Computed values

Crystal	System	Functional	Remark	Enthalpy relative to the separated reactants at 298 K [kJ/mol]
gas-phase adduct of PtCl2(CO)2 with N2H4 preceding protonolysis to Pt(NH2NH)Cl(CO)2 and HCl	in the singlet electronic state	PW6B95-D3(BJ)//ωB97X-D3(BJ)	not checked against measurements	-23.6
pre-reactive complex in the gas-phase reaction of MoOF4 with SiH(NH2)3 to give MoH(OSi(NH2)3)F4	singlet; second reactant: a molecular model of a hydride on nitride; surface modeled: silicon nitride	PW6B95-D3(BJ)//ωB97X-D3(BJ)	not checked against measurements	-60.0
precursor complex in the gas-phase ligand metathesis of AlH(CH3)2 with SiH2I2 giving AlH(CH3)I and SiH2ICH3	in the singlet electronic state	PBE0-D3(BJ)//ωB97X-D3(BJ)	not checked against measurements	-31.4
intermediate in the gas-phase formation of SiHF3 and Al(CH3)2F from SiF4 and AlH(CH3)2 via ligand exchange	spin multiplicity 1, containing both the breaking and the forming bonds	r²SCAN-D4//ωB97X-D3(BJ)	not checked against measurements	-30.8
reactant complex of the gas-phase abstraction Ir(EtCp)(chd) + OH → Ir(cyclo[CH2CHCHCHCHCH])(EtCp) + H2O	doublet; chd: 1,3-cyclohexadiene	PBE0-D3(BJ)//ωB97X-D3(BJ)	not checked against measurements	-110.4
intermediate in the gas-phase formation of WClF5 and Al(CH3)2F from WF6 and Al(CH3)2Cl via ligand exchange	spin multiplicity 1, containing both the breaking and the forming bonds	PBE0-D3(BJ)//ωB97X-D3(BJ)	not checked against measurements	-17.3
the product complex of the gas-phase ligand exchange TaCl5 + AlH3 → TaHCl4 + AlH2Cl	singlet	ωB97M-V//ωB97X-D3(BJ)	not checked against measurements	-155.7
the product complex of the gas-phase silylation WBr5 + SiH4 → W(SiH3)Br4 + HBr	doublet	r²SCAN-D4//ωB97X-D3(BJ)	not checked against measurements; strong spin-orbit coupling is left out	61.7
gas-phase adduct of Ga(CH3)3 with N2H4 preceding protonolysis to Ga(NH2NH)(CH3)2 and CH4	in the singlet electronic state	r²SCAN-D4//ωB97X-D3(BJ)	not checked against measurements	-80.5
product-side complex on the gas-phase ligand-exchange pathway from MoOF4 + AlH(CH3)2 to MoH(O)F3 + Al(CH3)2F	in the singlet electronic state	ωB97M-V//ωB97X-D3(BJ)	not checked against measurements	-208.7
reactant-side complex along the gas-phase abstraction path from ZnCl2 + SiH3 to ZnCl + SiH3Cl	S = 1/2	PW6B95-D3(BJ)//ωB97X-D3(BJ)	not checked against measurements	-34.8
the reactant complex of the gas-phase ligand exchange TiBr4 + SiH3N(CH3)2 → Ti(N(CH3)2)Br3 + SiH3Br	singlet	ωB97M-V//ωB97X-D3(BJ)	not checked against measurements	-39.1